Simulation summary

* V₃C (Pnma, orthorhombic): HSE06 DOS near E_F (about ±0.4 eV) 0.536 states/eV per atom
* Ta₃Mo (P4/nmm, tetragonal): mBEEF DOS near E_F (about ±0.4 eV) 1.082 states/eV per atom
* ZrTi₂Al₅ (I4/mmm, tetragonal), Sn_Al center (next to 8 Al and 4 Zr), 1 in 25: BEEF-vdW DOS near E_F (about ±0.4 eV) 0.537 states/eV per atom
* Ti4ZnN2 (Cmcm), neutral Ti vacancy (14-fold site), 42-atom cell: HSE06 DOS near E_F (about ±0.4 eV) 0.359 states/eV per atom
* Pt2Si (P31m), Pb substituting for Si (9-fold site), 1 in 9: r2SCAN DOS near E_F (about ±0.4 eV) 0.173 states/eV per atom
* Cu2ZnSnSe3Te (Cm): PBEsol DOS near E_F (about ±0.4 eV) 0.157 states/eV per atom
* Mn₂FeGe (P4/mmm, tetragonal): PBEsol DOS near E_F (about ±0.4 eV) 0.802 states/eV per atom, spin polarization near the Fermi level 18.65 %, largest on-site spin moment 2.027 μB
* Ca2Au4AgAl3 (C222), Hg substituting for Al (5-fold site), 1 in 9: r2SCAN+rVV10 DOS near E_F (about ±0.4 eV) 0.392 states/eV per atom